We ran r2SCAN ΔSCF on r2SCAN+rVV10 geometries on a surface In atom (bonded to 3 P, and to O of the adsorbate; 0.5 Å below the adsorbate-free surface's top heavy atom) beside intact adsorbed HCOOH on pristine InP (110) facet (coverage 0.68 per nm²) (remark: its lab check passed, but had no case like this; its calibration, in a metal, may not carry over) and found that its E_B(In 3d5/2) (adsorbate-free surface E_vac = 0, calibrated to one experimental line) is 449.35 eV.
When a B–C defect pair (B_Si–C_Si) in β-silicon nitride [P6_3/m] (net spin 2 μB at charge +1 and 1 μB at charge 0, in a metastable form at charge +1) is calculated with hybrid DFT (HSE06) (remark: from an extrapolated curve; such barriers missed their lab check, and real ones can be far lower), the activation barrier for capture of a hole at charge 0, Marcus model is 0.08 eV.
When gaseous BiCl (name: bismuth monochloride) is calculated with binary-encounter-Bethe (BEB) theory on G0W0 levels//ωB97X-D3(BJ) (remark: not checked against measurements), the total electron-impact ionization cross section at 70 eV is 8.74 Å², the total electron-impact ionization cross section at 100 eV is 7.98 Å², the total electron-impact ionization cross section at 200 eV is 5.78 Å², the total electron-impact ionization cross section at 500 eV is 3.16 Å² and the total electron-impact ionization cross section at 1000 eV is 1.86 Å².
When a 5-atom Re cluster on the bare TaC(100) surface (lowest form found, unreacted with the surface) is calculated with RPBE (remark: the same calculation in r2SCAN+rVV10 missed its lab check), the energy gain per atom on clustering of isolated adatoms (positive if clustering is favourable) is 1.89 eV, the detachment energy of one atom to an isolated adatom is 2.27 eV, the energy per atom relative to the bulk metal is 1.52 eV, the average binding energy per atom of the supported cluster, free-atom reference (positive = bound) is 5.52 eV and the energy to split into supported clusters of 3 and 2 atoms is 3.48 eV.
When the reaction N2H4* → NH2NH* + H* on Ru(0001) precovered with 5.9 O per nm² (1.02 nm² cell) is calculated with harmonic transition-state theory on rev-vdW-DF2 (remark: this method missed its lab check on clean surfaces' barriers; any barrier to entering the layer is left out), the log10 of the reactive sticking coefficient at 300 °C, neglecting site blocking by the layer is 0.0.
We ran binary-encounter-Bethe (BEB) theory on G0W0 levels//ωB97X-D3(BJ) on gaseous Ru(CO)3(N2) (name: tricarbonyl(dinitrogen)ruthenium) (remark: not checked against measurements) and found that its peak total electron-impact ionisation cross-section is 18.5 Å² and its energy of the electron-impact ionisation cross-section maximum is 86 eV.
We ran r2SCAN+rVV10 on a gain peak (mostly the symmetric S-H stretch of hydrogen-bonded SH2 bonded to Zn) in the infrared difference spectrum (after less before, reacting groups only, field normal to the surface, 20 cm-1 line width) of the step S-H* + MoO2Cl2 → S-MoO2Cl* + HCl on zinc-blende ZnS(110), with one H2S for each top Zn, a third of them split into SH and H (1.2 nm² cell) (remark: the product may have lower forms) and found that its harmonic wavenumber is 2370 1/cm.
When a Ti atom occupying a La lattice site in hexagonal lanthanum oxide (net spin 0 μB at charge +1 and 1 μB at charge 0) is calculated with DD-r2SCAN (remark: the carrier changes its orbital on the way; from an extrapolated curve; such barriers missed their lab check, and real ones can be far lower), the classical activation energy for electron capture at charge +1, from the CC diagram is 0.00 eV.
We ran rev-vdW-DF2 on the band of the symmetric C-H stretch of CH3 bonded to Si (3 modes per cell) at the reacting site after the step O-H* + SiMe3(NMe2) → O-SiMe3* + HNMe2 on hydroxylated (001) surface of monoclinic ZrO2 with 7.5 bridging OH groups per nm² (1.1 nm² cell) (remark: not checked against measurements; the product may have lower forms) and found that its per-cell infrared absorption intensity for light polarized normal to the surface is 1.5 km/mol.
When gaseous Y(SiCl3)Cl2 is calculated with ωB97X-D3(BJ) (remark: a species has a lower isomer), the μ is 1.10 D.
When an O atom (bonded to 3 In and 1 Zn; to 3 In and 2 Zn without the defect; 1.50 Å from the defect) at an O vacancy (charge +2; the missing O was bonded to 2 In, 1 Ga and 1 Zn; nearest metals Ga at 2.0 Å, In at 2.1 Å, Zn at 2.2 Å, In at 2.2 Å and In at 3.4 Å) in a-InGaZnO (In:Ga:Zn = 3:2:1) is calculated with DFT (r2SCAN) (remark: such values missed their lab check; a learned potential made the glass; the sign means little, as η is near 1), the C_Q(¹⁷O) is -2.76 MHz and the η_Q is 0.90.
We ran hybrid DFT (HSE06) on a N–H defect pair (N_O–H_i) in C-type yttrium oxide (charge -1, spin 1/2, about C1 symmetry, nucleus: Y with 5 O at 2.24 to 2.39 Å, 1 N at 2.43 Å and 1 H at 2.53 Å, with the most spin) (remark: this charge is never the stable one) and found that its atomic spin population (Voronoi partitioning) is 0.160 electrons, its s-orbital spin population in the atom's PAW sphere is 0.007 electrons, its p-projected spin magnetization within the atom's PAW sphere is 0.027 electrons, its N_d↑ − N_d↓ in the atom's PAW sphere is 0.071 electrons and its f-orbital spin population in the atom's PAW sphere is 0.004 electrons.
When gaseous Zn(OEt)2 (name: diethoxozinc) is calculated with binary-encounter-Bethe (BEB) theory on G0W0 levels//ωB97X-D3(BJ) (remark: not checked against measurements), the energy of the electron-impact ionisation cross-section maximum is 86 eV.
We ran RPBE//rev-vdW-DF2 on decomposition of adsorbed CHOH to adsorbed CH and adsorbed OH on Al/Ru-terminated RuAl(110) and found that its forward barrier E_a,fwd, referenced to the adsorbed reactant is 0.03 eV.
We ran HSE06+D3(BJ) on W_Hf near the amorphous HfO2/WSe2 monolayer heterointerface (2.7 Å into the amorphous HfO2 from interface 1, at a site bonded to 7 O) (remark: one site in one model; one charge is only metastable; the glass itself may hold the carrier; includes a wider rearrangement of the stack; not converged with the cell's size; this method missed its lab check; includes rebonding) and found that its vertical -2 → -1 transition level above the valence band maximum of monolayer WSe2 is 1.06 eV, its reorganisation energy released in charge state -1 after vertical charge transition from -2 is 1.09 eV and its total mass-weighted displacement, -1/-2 is 13.3 amu^½ Å.
When substitutional Cl at the O site in a-InGaZnO with In:Ga:Zn = 2:1:2 (at an O site originally bonded to Ga at 1.80 Å, Zn at 1.96 Å, In at 2.10 Å) is calculated with DFT (r2SCAN) (remark: a learned potential made the glass; not checked against measurements; one site in one model), the Fermi level, counted upwards from the conduction band minimum, at which the ion takes two electrons and parts into a neutral O vacancy and a distant ion (charge +1) is 0.70 eV.
When one V atom on free-standing monolayer 1T-TiS2 with two S vacancies, one in each face and as close as they can be is calculated with rev-vdW-DF2 on r2SCAN+rVV10 geometries (remark: the same calculation in r2SCAN+rVV10 missed its lab check; the empty opening is metastable), the transition-state energy relative to the isolated atom, for passage through the sheet is -3.54 eV and the transition-state energy for passing through the sheet, relative to an adatom on the pristine sheet is 1.45 eV.
When the reactant complex of the gas-phase protolysis PtF6 + CH3CH(CH3)OH → Pt(CH3CH(CH3)O)F5 + HF (triplet) is calculated with r2SCAN-D4//ωB97X-D3(BJ) (remark: not checked against measurements; strong spin-orbit coupling is left out), the enthalpy at 298 K with respect to the infinitely separated reactants is -113.2 kJ mol⁻¹.
When Mg on Si's site next to interstitial F in 4H-SiC [P63mc] (4H polytype, charge +1, spin 1, on the quasi-cubic site of Si, about Cs symmetry, nucleus: F with 1 C at 1.45 Å and 1 Mg at 1.78 Å, part of the defect, 2.53 Å from the atom with the most spin) is calculated with hybrid DFT (HSE06) (remark: in a test radical the isotropic part was over 25% off the all-electron value), the smallest-magnitude principal value of the ¹⁹F hyperfine tensor is 10.6 MHz, the middle-magnitude ¹⁹F HFC tensor principal component is 31.1 MHz, the largest-magnitude principal value of the ¹⁹F hyperfine tensor is 80.3 MHz and the core-electron contribution A_1c to the ¹⁹F Fermi contact term is -21.8 MHz.
We ran r2SCAN on HSE06 geometries on Fe on C's site in C [Fd-3m] (charge -1, spin 1/2, about C3v symmetry) and found that its N↑ − N↓ summed over all C atoms is 0.41 electrons and its N↑ − N↓ summed over all Fe atoms is 0.59 electrons.
We ran LAK on r2SCAN geometries on a Ga atom (bonded to 4 O; 3.00 Å from the defect) at an O vacancy (charge 0; the missing O was bonded to 3 Ga; nearest metals Ga at 1.2 Å, Ga at 1.7 Å, Ga at 3.0 Å, Zn at 3.1 Å and Ga at 3.5 Å) in a-InGaZnO (In:Ga:Zn = 1:4:1) (remark: such values missed their lab check; a learned potential made the glass) and found that its ⁷¹Ga quadrupolar coupling constant C_Q is -19.2 MHz.
We ran rev-vdW-DF2 on the decomposition of AlH(CH3)2* to Al(CH3)2* + H* over Al/Ir-terminated IrAl(110) in the presence of coadsorbed PF3 (2.9 nm⁻²) (1.02 nm² cell) (remark: this method missed its lab check on clean surfaces' barriers; a bond is so stretched that an adsorbate may be little more than its pieces; no saddle, as the path falls straight to the products) and found that its top of the proposed energy profile, referenced to the adsorbed reactant is 0.16 eV and its E_max(proposed path) − E(separately adsorbed products) is 0.40 eV.
We ran ωB97M-V//ωB97X-D3(BJ) on the gas-phase dissociation RhCp(vtms)⁻ (rearranged) → RhCp⁻ + SiMe3(vinyl) (vtms: vinyltrimethylsilane) (remark: not checked against measurements) and found that its 0 K dissociation energy is 2.66 eV.
We ran PBE0-D3(BJ)/SMD//B3LYP-D4 on the oxidation of the Si–Ge linkage in the SiGe model compound Si(OH)F2–GeH3 with AcOOH in H2O (3 further explicit waters, etchant at 1 mol/L, multistep oxidation) (remark: this method missed its lab check; the change with temperature is unreliable; ωB97M-V's barriers for Ge and SiGe are far above those from measured etch rates) and found that its lg(k/s⁻¹) per bond from Eyring theory at 80 °C and c(etchant) = 1 mol/L is 4.0.
We ran r2SCAN+rVV10 on GaMe3 adsorbed on bare amorphous Al2O3 (coverage 0.90 per nm², intact) (remark: not checked against measurements; partly dissociated, with a bond stretched by over 18%; one small patch, and a learned potential made the glass; at best metastable, as a reacted form is lower in r2SCAN+rVV10) and found that its adsorption energy E_ads (negative = exothermic) is -1.92 eV.
When an extra Ni atom in amorphous InGaZnO4 (mean over cells' lowest sites) is calculated with DD-PBE0 on r2SCAN geometries (remark: not checked against measurements; a learned potential made the glass), the (3+/2+) defect level above the top of the valence band is 1.03 eV.
When a Ge–H defect pair (Ge_Al–H_i) in w-aluminum nitride (charge -1, spin 1/2, about Cs symmetry, nucleus: N with 3 Al at 1.84 Å, 2.3 Å from the atom with the most spin) is calculated with DD-PBE0 on HSE06 geometries (remark: this charge is never the stable one), the ¹⁴N isotropic hyperfine coupling constant is 73.8 MHz, the ¹⁴N anisotropic hyperfine constant b (A∥ = a + 2b) is 7.31 MHz, the C_Q(¹⁴N) is 0.75 MHz and the atomic spin population (Voronoi partitioning) is 0.168 electrons.
We ran r2SCAN+rVV10//rev-vdW-DF2 on the reaction tmeda* → CH3N(CH3)CH2CHN(CH3)CH3* + H* on Al-terminated NiAl(100) (tmeda: tetramethylethylenediamine) (remark: the same calculation in rev-vdW-DF2 missed its lab check) and found that its forward barrier E_a,fwd, referenced to the adsorbed reactant is 1.24 eV and its transition-state energy referenced to the vapour-phase reactant is -0.64 eV.
When the band of the antisymmetric deformation of CH3 bonded to three Mo (the higher in wavenumber of 2 such; one mode per cell) at the reacting site after the step NMe2* → NMe* + CH3* (earlier: NMe2 is adsorbed alone) on Mo(110) with no preadsorbed species (1.1 nm² cell) is calculated with r2SCAN+rVV10 (remark: not checked against measurements; the product may have lower forms), the per-cell infrared absorption intensity for light polarized normal to the surface is 0.0 km/mol.
We ran hybrid DFT (HSE06) on H_i in amorphous InGaZnO4 with a low mass density of 5.53 g/cm³ (168-atom sample no. 1, Fermi level at the conduction band minimum, against ½H2) (remark: a learned potential made the glass; the activation energy is too high, to judge by measurements) and found that its combined formation (lowest) and long-range migration energy, E_f + E_b, in the +1 charge state is 0.32 eV.
When polar orthorhombic (Pca21) ZrO2 with Ge on 3.12% of the cation sites and Ti on 3.12% of the cation sites (stress-free, one quasi-random Zr30GeTiO64 cell, uniform polarization reversal with oxygen crossing the cation planes, through Pbcm) is calculated with HSE06 on r2SCAN+rVV10 geometries (remark: not checked against measurements), the ferroelectric switching barrier is 167.1 meV per formula unit.
We ran harmonic transition-state theory on RPBE//rev-vdW-DF2 on the reaction TiCpCl2* → TiCpCl* + Cl* on Si/Ti-terminated Ti5Si3(0001) (remark: the program warned about an electronic state; an adsorbate's ring lies on the surface, and has nearly left its metal) and found that its log10 of the forward rate coefficient in s⁻¹ at 200 °C is 9.4, its log10 of the forward rate coefficient in s⁻¹ at 300 °C is 10.0 and its log10 of the forward rate coefficient in s⁻¹ at 400 °C is 10.4.